Within B3LYP-D4/C-PCM with no outer waters, [Y(C$_2$H$_7$O$_7$P$_2$)(H$_2$O)$_6$]²⁺(aq) (square antiprismatic, singlet, ligand bound by 2 phosphoryl O, protonated at alcohol O and phosphoryl O ×3; ligand, in any protonation state: 1-hydroxyethane-1,1-diphosphonate) is found to have an O–H distance for the bond involving the most positive hydrogen atom of 0.974 angstrom, a zero-point energy of 694.5 kJ/mol and a coordination number of Y of 8.

Be (P6$_3$/mmc, #194) (in shear on (0001) along [2-1-10], other stresses relaxed) was studied in r2SCAN (remark: this method missed its lab check), where its ideal shear strength (ISS) taken as the first peak in true stress equals 20.1 GPa and its ratio of ideal shear strength to shear modulus equals 0.114.

A native oxygen interstitial (O$_\text{i}$) in ferroelectric orthorhombic HfO$_2$ (net spin 0 μB at charge 0 and 1 μB at charge -1) was studied in HISS (remark: a lower electronic state was found; one charge is never the lowest (negative U); such barriers missed their lab check, and real ones can be far lower), where its classical hole capture barrier at charge -1 from the configuration coordinate diagram equals 0.00 eV.

H at the Σ5 (001) twist grain boundary in fcc Ir (interstitial, 1.35 solute atoms per nm²) was studied in r2SCAN, where its shortest H–Ir interatomic distance equals 1.86 angstrom, its Bader charge on the hydrogen solute equals -0.11 e and its solute-induced expansion normal to the boundary (relative to the clean boundary) equals 0.03 angstrom.

Within HSE06 on r2SCAN geometries, a Zn atom (neighbours O at 1.99, 2.00 and 2.02 Å; H at 1.67 Å; nearest metal Zn at 3.02 Å; 1.67 Å from the defect) at interstitial H (charge -1; as H on metal; nearest metals Zn at 1.7 Å, In at 2.0 Å, Zn at 2.5 Å, In at 3.1 Å and In at 3.3 Å) in non-crystalline In-Zn oxide of metal composition In:Zn = 2:1 (remark: such values missed their lab check; a learned potential made the glass; usually not the lowest form at this charge; includes a lasting rearrangement of the glass) is found to have a ⁶⁷Zn quadrupolar coupling constant C_Q of -16.1 MHz and an asymmetry parameter of the nuclear quadrupole interaction of 0.79.

Within r2SCAN+rVV10, wurtzite Zn$_{0.67}$Mg$_{0.33}$O doped with Li on 4.17% of cation sites and charge-compensated by vacancies on 2.08% of the O sites (stress-free, one quasi-random Zn30Mg16Li2O47 cell, uniform polarization reversal through the layered hexagonal structure) (remark: not checked against measurements) is found to have an energy barrier to polarisation reversal, ΔE$_b$ of 37.4 meV per formula unit, an energy of the switched state relative to the initial state, with the dopant sites unchanged of 4.2 meV per formula unit and a P$_{sp}$ (half the switching charge along c) of 78.4 μC/cm2.

Within r2SCAN-D4/SMD//B3LYP-D4, the aqueous reaction H2O2 + Zr(OH)3(OZrF2(OH)) → ZrF2(OH)(OOH) + Zr(OH)4 (undissociated molecules at 1 mol/L in pure water, no explicit solvent) (remark: checked against only a few measurements) is found to have a ΔG$_{rxn}$ at 25 °C of 0.1 kJ/mol.

palladium at the (11$\bar{2}$1)[1$\bar{1}$00] symmetric tilt grain boundary in hcp ruthenium (one solute atom per 0.84 nm²) was studied in r2SCAN (remark: only its sign was checked against measurements; the host has moments that may be an artifact), where its solute-induced change in the work of separation per solute atom in the Rice-Wang model, lowest-energy site on either fracture surface (negative = embrittling) equals -1.12 eV and its change in work of separation per area, solute in the most favourable surface site on either side of the fracture equals -0.21 J m-2.

Tin at the arsenic position (Sn$_\text{As}$) in luzonite-type AlGa$_3$As$_4$ (an ordered alloy) was studied in r2SCAN with HSE06 band edges (remark: a charge may not be stable; this method missed its lab check), where its highest stable charge q equals 1 e.

An O atom (bonded to 2 In and 2 Zn; 2.91 Å from the defect) at an O vacancy (charge +2; the missing O was bonded to 4 Zn; nearest metals Zn at 2.5 Å, Zn at 2.6 Å, Zn at 2.6 Å, Zn at 2.9 Å and Zn at 3.0 Å) in amorphous multicomponent oxide with In, Ga and Zn cations in a mole ratio of 5:1:6 was studied in LAK on r2SCAN geometries (remark: such values missed their lab check; a learned potential made the glass), where its nuclear quadrupole coupling constant C_Q of ¹⁷O equals -1.54 MHz.

A surface Al atom (bonded to 4 O and F; 6.3 Å below the adsorbate-free surface's top heavy atom) beside intact adsorbed MgCp2 on amorphous Al$_2$O$_3$ surface at a coverage of 7.2 F atoms per nm² (coverage 0.90 per nm²) was studied in PBEsol ΔSCF on r2SCAN+rVV10 geometries (remark: its lab check passed, but had no case like this; one small patch, and a learned potential made the glass; the surface is metastable, as it has a lower form; partly dissociated, with a bond stretched by over 18%; its calibration, in a metal, may not carry over; a bond of the surface opens), where its BE(Al 2p3/2) relative to E$_{vac}$ of the surface prior to adsorption (single-line experimental calibration) equals 80.47 eV.

Within HSE06 on r2SCAN geometries, an In atom (bonded to 5 O at 2.14 to 2.29 Å) in non-crystalline In-Zn oxide of metal composition In:Zn = 5:1 (defect-free, quenched sample 4) (remark: such values missed their lab check, which had only other elements; a learned potential made the glass) is found to have a quadrupole coupling constant C_Q of ¹¹⁵In of 145 MHz.

The band of the bend of OH bonded to Si (mixed with the Si-O stretch of OH bonded to Si; the higher in wavenumber of 2 such; one mode per cell) at the reacting site after the step O-HfCl3* + HCOOH → O-HfCl2(O2CH)* + HCl (earlier: HfCl4 binds at O-H and loses Cl as HCl) on α-cristobalite SiO$_2$(101) with a single-silanol density of 4.9 nm⁻² (1.6 nm² cell) was studied in r2SCAN+rVV10 (remark: not checked against measurements; the product may have lower forms), where its surface-normal component of the infrared intensity per cell equals 0.1 km/mol.

Within RPBE//rev-vdW-DF2, the reaction Ti(N(CH3)2)3Cp(g) + [AlCl3]2(g) + 3 H2(g) → TiAl(s) + AlCp(g) + 3/2 HN(CH3)2(g) + 3/2 CH3NCH2(g) + 6 HCl(g) (remark: this method missed its lab check, putting depositions too far uphill) is found to have an electronic energy change of the reaction, ΔE of 9.56 eV, a ΔG at 200 °C with each gas at 1 bar of 5.63 eV, a ΔG at 300 °C with each gas at 1 bar of 4.85 eV and a ΔG at 400 °C with each gas at 1 bar of 4.09 eV.

Within PBE0-D3(BJ)//ωB97X-D3(BJ), the gas-phase ligand exchange SiHCl2CH2CH3 + Zn(C2H5)2 → SiHCl(CH2CH3)2 + Zn(C2H5)Cl (remark: not checked against measurements) is found to have a singlet TS enthalpy relative to isolated reactants (T = 298 K) of 79.4 kJ/mol.

Within r2SCAN, iron at the tin position (Fe$_\text{Sn}$) in cassiterite (SnO$_2$) (in its lowest form at each charge) (remark: the supercell may bias an open shell's anisotropy; not checked against measurements) is found to have a lowest diagonal component of the elastic dipole tensor in its principal axes, for charge state -1 and a Fermi level at the valence band edge (positive if it swells the crystal) of -4.8 eV, an intermediate principal component of the defect elastic dipole in charge state -1, Fermi energy at the valence-band maximum, positive for a defect that expands the host of -3.2 eV and a maximum eigenvalue of the elastic dipole tensor P$_{ij}$ for q = -1 and E$_F$ = E$_{VBM}$ (positive = expansive) of -1.0 eV.